First-principles data

Calculations on Al(Mg) in orthorhombic ordered Mg0.5Zn0.5Se (Pmn21) with HSE06 hybrid DFT yield a (+/0) thermodynamic transition level above the valence band edge of 2.97 eV and a (+/0) thermodynamic transition level below the conduction band edge of 0.04 eV. Calculations on V(F) in monoclinic Al6F21NaRb2 (C2) (4c (0.14, 0.72, 0.12)) with HSE06 hybrid DFT (remark: By its imaginary polar vibration the perfect crystal would distort at 0 K, and these numbers are for the undistorted form) yield a (+/0) thermodynamic transition level above the valence band edge of 7.38 eV, a (+/0) thermodynamic transition level below the conduction band edge of 2.19 eV, a (0/−) thermodynamic transition level above the valence band edge of 8.24 eV and a (0/−) thermodynamic transition level below the conduction band edge of 1.32 eV.